| compound | system | method | remark | vertical level above valence band of GaAs (charge 0 to -1) [eV] | relaxation energy after the vertical transition (charge 0 to -1) [eV] | mass-weighted displacement ΔQ between the charge states (0/-1) [amu^½ Å] |
|---|---|---|---|---|---|---|
| Ga vacancy near the Al₂O₃/Ga-terminated GaAs(001) interface | 9.0 Å into the GaAs from interface 2, the lower cation-terminated (001) face of GaAs against Al2O3, at a site bonded to 4 As | DFT-HSE06 | one site in one model; a metastable level; the defect moves or rebonds away from this site; not converged with the cell's size; this method missed its lab check; includes rebonding | 1.19 | 1.09 | 18.4 |